DFT results

r²SCAN+rVV10 predicts that the reaction MoO2Cl2 → MoO2Cl* + Cl* at a full inhibitor layer of isopropanol (bound by iPrOH → C3H7O* + ½ H2; 5.0 per nm²) on pristine TiN(100) (1.78 nm² surface unit cell) has a d_TS(Mo–Cl), reacting atoms of 3.84 angstrom, a d_TS(Mo–Ti), reacting atoms of 3.67 angstrom and a d_TS(Cl–Ti), reacting atoms of 2.32 angstrom.
r²SCAN+rVV10 predicts that the reaction MoCl5 → MoCl4* + Cl* at a full inhibitor layer of ethanol (bound by EtOH → C2H5O* + H*; 5.1 per nm²), less one molecule per cell, on bare C54-phase TiSi2(001) (1.57 nm² surface unit cell) (remark: the inhibitors move aside, over an unknown barrier; the slab has a lower form) has a d_TS(Mo–Cl), reacting atoms of 3.05 angstrom, a d_TS(Mo–Si), reacting atoms of 2.65 angstrom and a d_TS(Cl–Ti), reacting atoms of 2.42 angstrom.
r²SCAN+rVV10 predicts that the reaction MoO2Cl2 → MoO2Cl* + Cl* at a full inhibitor layer of acetic acid (bound by AcOH → C2H3O2* + ½ H2; 7.2 per nm²), less one molecule per cell, on clean (111) facet of Pt (1.67 nm² surface unit cell) (remark: an inhibitor lifts off the surface, over an unknown barrier; includes a rearrangement of the surface; the inhibitors move aside, over an unknown barrier) has a d_TS(Mo–Cl), reacting atoms of 3.34 angstrom and a d_TS(Cl–Pt), reacting atoms of 2.41 angstrom.
r²SCAN+rVV10 predicts that the reaction MoO2Cl2 → MoO2Cl* + Cl* at a full inhibitor layer of (dimethylamino)trimethylsilane (bound by SiMe3(NMe2) → SiC5H14N* + ½ H2; 2.0 per nm²), less one molecule per cell, on bare W2N(001) with the tetragonal β-Mo2N structure (1.46 nm² surface unit cell) (remark: its electronic state is in doubt; the slab has a lower form) has a d_TS(Mo–Cl), reacting atoms of 3.13 angstrom, a d_TS(Mo–W), reacting atoms of 3.15 angstrom and a d_TS(Cl–W), reacting atoms of 2.46 angstrom.